Computed values

According to harmonic transition-state theory on rev-vdW-DF2, SiH2Cl2* dissociation into SiH2Cl* and Cl* on the Si-terminated (112) surface of tetragonal WSi2 with 6.4 preadsorbed Br atoms per nm² (A = 1.24 nm²) (remark: this method missed its lab check on clean surfaces' barriers; the layer has a lower arrangement that the search missed; the surface itself rearranges) has a log10 of the reaction probability per collision from the gas (300 °C, if the layer doesn't block it) of -18.0.

According to harmonic transition-state theory on r2SCAN+rVV10//rev-vdW-DF2, the reaction Cu(Me-amd)* → Cu* + Me-amd* on Al-terminated θ-CuAl2(001) precovered with 15.7 Al per nm² (1.46 nm² cell, Me-amd: N,N'-dimethylacetamidinate) (remark: the same calculation in rev-vdW-DF2 missed its lab check on clean surfaces' barriers; may be too fast, as any rise to the separated fragments isn't counted) has a log10 of the reaction probability per collision from the gas (300 °C) of 0.0.

At the harmonic transition-state theory on RPBE//rev-vdW-DF2 level, breakdown of Ni(PF3)4 already adsorbed on Al/Ni-terminated NiAl(110) into Ni(PF3)3* and PF3* shows a log10 of the reaction probability per collision from the gas (300 °C) of -18.1.

According to harmonic transition-state theory on optB88-vdW//rev-vdW-DF2, SiH3Cl* → SiH3* + Cl* over Si-terminated NbSi2(10-12) in the presence of 7.8 CH3 per nm² (A = 1.53 nm²) (remark: the same calculation in rev-vdW-DF2 missed its lab check on clean surfaces' barriers; the barrier may be too high, as the path starts above the reactants' lowest state; the surface itself rearranges; the layer rearranges into a higher form than its reference, and a lower one may exist; may include a further rebuilding of the surface; the barrier may be too low, as DFT didn't follow the whole path) has a log10 of the reaction probability per collision from the gas (300 °C, if the layer doesn't block it) of -10.1.

At the harmonic transition-state theory on rev-vdW-DF2 level, the reaction Al(N(CH3)2)2(CH3)* → Al(N(CH3)2)(CH3)* + N(CH3)2* on Al-terminated Al3Ti(110) precovered with 8.6 C per nm² (1.4 nm² cell) (remark: this method missed its lab check on clean surfaces' barriers; the layer has a lower arrangement that the search missed; the surface itself rearranges; counts from the reactant's rearranged layer; may include a further rebuilding of the surface; any barrier to entering the layer is left out) shows a log10 of the reaction probability per collision from the gas (300 °C, if the layer doesn't block it) of 0.0.

According to harmonic transition-state theory on optB88-vdW//rev-vdW-DF2, Ir(CH2CHCH2)3* dissociation to Ir(CH2CHCH2)2(CH2CHCH)* + H* on CO/Ir(211) with 7.7 CO species/nm² (A = 1.82 nm²) (remark: the same calculation in rev-vdW-DF2 missed its lab check on clean surfaces' barriers; any barrier to entering the layer is left out; may be too fast, as any rise to the separated fragments isn't counted) has a log10 of the reaction probability per collision from the gas (300 °C, if the layer doesn't block it) of 0.0.

According to harmonic transition-state theory on optB88-vdW//rev-vdW-DF2, NH3* → NH2* + H* on Rh(211) already carrying 5.6 × 10¹⁴ Cl adatoms/cm² (A = 1.07 nm²) (remark: the same calculation in rev-vdW-DF2 missed its lab check on clean surfaces' barriers; the barrier may be too high, as the path starts above the reactants' lowest state; the layer rearranges into a higher form than its reference, and a lower one may exist; any barrier to entering the layer is left out) has a log10 of the reaction probability per collision from the gas (300 °C, if the layer doesn't block it) of -5.0.

According to harmonic transition-state theory on RPBE//rev-vdW-DF2, the reaction HCHO* → CH2* + O* on Mo(110) precovered with 1.7 PhEt per nm² (1.75 nm² cell, PhEt: ethylbenzene) (remark: the search may have missed a lower arrangement of the layer; any barrier to entering the layer is left out) has a log10 of the reaction probability per collision from the gas (300 °C, if the layer doesn't block it) of 0.0.

According to harmonic transition-state theory on r2SCAN+rVV10//rev-vdW-DF2, the surface reaction CH3CH2I(ads) → CH2CH2I(ads) + H(ads) on Cp-covered Ru(0001) (1.9 Cp nm⁻²) (A = 1.59 nm²) (remark: the same calculation in rev-vdW-DF2 missed its lab check on clean surfaces' barriers; any barrier to entering the layer is left out; the saddle is mainly another motion than the bond's breaking; may be too fast, as any rise to the separated fragments isn't counted; a reactant or product has no intact minimum; further bonds break past the saddle) has a log10 of the reaction probability per collision from the gas (300 °C, if the layer doesn't block it) of 0.0.

According to harmonic transition-state theory on optB88-vdW//rev-vdW-DF2, the reaction Co(tmeda)Cl2* → Co(tmeda)Cl* + Cl* on Si-terminated CoSi2(111) precovered with 8.1 Cl per nm² (1.49 nm² cell, tmeda: tetramethylethylenediamine) (remark: the same calculation in rev-vdW-DF2 missed its lab check on clean surfaces' barriers; the barrier may be far too high, as the path may not begin at the reactant's lowest pose; the surface itself rearranges; only an estimate, as no saddle converged; may be too fast, as any rise to the separated fragments isn't counted) has a log10 of the reaction probability per collision from the gas (300 °C, if the layer doesn't block it) of -13.8.

According to harmonic transition-state theory on r2SCAN+rVV10//rev-vdW-DF2, the reaction Si3H8* → SiH3SiH2SiH2* + H* on Si-terminated NiSi2(111) precovered with 15.6 Ni per nm² (1.15 nm² cell) (remark: the same calculation in rev-vdW-DF2 missed its lab check on clean surfaces' barriers) has a log10 of the reaction probability per collision from the gas (300 °C) of 0.0.

According to harmonic transition-state theory on rev-vdW-DF2, the fragmentation of adsorbed TiF4 into adsorbed TiF3 and one fluorine adatom on the Si-terminated (111) face of C54 TiSi2 precovered with chlorine at an areal density of 10.3 atoms/nm² (A = 1.36 nm²) (remark: this method missed its lab check on clean surfaces' barriers; the surface itself rearranges; counts from the reactant's rearranged layer; the top may be too high, as its layer is in a higher form than the reactant's; may include a further rebuilding of the surface; a lower path, on which other bonds change too, may exist; only an estimate, as no saddle converged; may be too fast, as any rise to the separated fragments isn't counted) has a log10 of the reaction probability per collision from the gas (300 °C, if the layer doesn't block it) of -23.5.

According to harmonic transition-state theory on RPBE//rev-vdW-DF2, the reaction HI* → H* + I* on Al-terminated γ-TiAl(110) precovered with 7.3 I per nm² (A = 1.37 nm²) (remark: the layer has a lower arrangement that the search missed; the surface itself rearranges; counts from the reactant's rearranged layer; the search may have missed a lower arrangement of the layer; may include a further rebuilding of the surface) has a log10 of the reaction probability per collision from the gas (300 °C, if the layer doesn't block it) of -10.3.

According to harmonic transition-state theory on rev-vdW-DF2, SiH3N(CH3)2* → SiH2N(CH3)2* + H* on a NiSi(111) slab (Ni/Si-terminated) with a preadsorbed EtCp coverage of 1.9 nm⁻² (A = 1.54 nm²) (remark: this method missed its lab check on clean surfaces' barriers; the saddle has no imaginary mode on a rigid slab; any barrier to entering the layer is left out; the saddle is mainly another motion than the bond's breaking; may be too fast, as any rise to the separated fragments isn't counted) has a log10 of the reaction probability per collision from the gas (300 °C, if the layer doesn't block it) of -1.0.